HSE06+D3(BJ) gives C16H12N8Te2 (P-1) a volume of 11.0 Å³ per atom.